First-principles data

1. hexagonal TiMnB (space group P-62m, hexagonal): r2SCAN meta-GGA avg. Bader charge (Ti) 1.43 e, avg. Bader charge (Mn) 0.03 e, avg. Bader charge (B) -1.46 e
2. orthorhombic La2Co2Sn (space group Cmmm, orthorhombic): r2SCAN meta-GGA avg. Bader charge (La) 1.33 e, avg. Bader charge (Co) -0.76 e, avg. Bader charge (Sn) -1.14 e
3. Y3SbTe2 (space group Immm): r2SCAN+rVV10 avg. Bader charge (Y) 1.67 e, avg. Bader charge (Sb) -1.93 e, avg. Bader charge (Te) -1.54 e
4. orthorhombic Ba2AgZrTe5 (space group Cmc21, orthorhombic): r2SCAN+rVV10 avg. Bader charge (Ag) 0.01 e, avg. Bader charge (Ba) 1.38 e, avg. Bader charge (Zr) 1.81 e, avg. Bader charge (Te) -0.92 e